Formula & Space group & Case & Functional & Remark & Mean phonon-defect scattering rate (2 THz) [ns⁻¹] & Mean phonon-defect scattering rate (3 THz) [ns⁻¹] & Mean phonon-defect scattering rate (4 THz) [ns⁻¹] & Mean phonon-defect scattering rate (6 THz) [ns⁻¹] & Mean phonon-defect scattering rate (8 THz) [ns⁻¹] & Mean phonon-defect scattering rate (12 THz) [ns⁻¹] \\
\hline
3C-SiC & F-43m & Cr on Si's site, charge +2, no free-carrier scattering, 1e20 defects/cm³ & HSE06 (partly with r²SCAN force constants) + T-matrix and Boltzmann transport & the same calculation in r2SCAN missed its lab check on dopants that give free carriers; the defect's scattering is probably a little low; from a small supercell, whose images affect the defect strongly & 0.18 & 0.95 & 3.3 & 28 & 120 & 90 \\